Calculated properties

With PBEsol+D3(BJ), we obtain for trigonal Sn3SSe3Te2 (P3m1) (P3m1 order with 0% unlike pairs) (remark: doubtful: it includes the strain energy of another functional's geometry) an E − E(P3m1 order, 25% unlike pairs) of -1.183 meV atom⁻¹. With DFT-r2SCAN, we obtain for In2NP (P3m1) (P3m1 order with 38% unlike pairs) an E − E(P3m1 order, 25% unlike pairs) of 9.677 meV atom⁻¹. With DFT (LDA), we obtain for trigonal ordered Ga0.5Al0.5N (P3m1) (P3m1 order with 12% unlike pairs) (remark: doubtful: it includes the strain energy of another functional's geometry) an E − E(P3m1 order, 25% unlike pairs) of -0.683 meV atom⁻¹.